DFT results

Crystal, Symmetry, Case, Theory, Softest optical mode frequency at q = 0 (negative if unstable) [1/cm]
Rb2Sn2O3, #166, -, DFT-r2SCAN, 58.55
LiBiZr2O6, C2/m, -, MACE-MPA-0 (machine-learned potential), -104.2
hexagonal molybdenum phosphide, -, -2% uniaxial strain along [11-20], MACE-MPA-0 (machine-learned potential), 203.3
L10 NiFe, P4/mmm, -1% biaxial strain in the (001) plane, DFT-PBEsol, 211.7